DFT results

We ran HISS on N on O's site near the interface of amorphous Al2O3 on amorphous InGaZn4O7 (2.2 Å into the amorphous InGaZn4O7 from interface 1, at a site bonded to 4 Zn) (remark: one site in one model; includes a wider rearrangement of the stack; not converged with the cell's size; the same calculation in HSE06 missed its lab check) and found that its disproportionation energy U_eff for 2 D^q → D^(q+1) + D^(q−1), q = +4 is 0.94 eV, its disproportionation energy U_eff for 2 D^q → D^(q+1) + D^(q−1), q = +3 is -0.91 eV, its disproportionation energy U_eff for 2 D^q → D^(q+1) + D^(q−1), q = +2 is 1.07 eV and its disproportionation energy U_eff for 2 D^q → D^(q+1) + D^(q−1), q = +1 is -1.42 eV.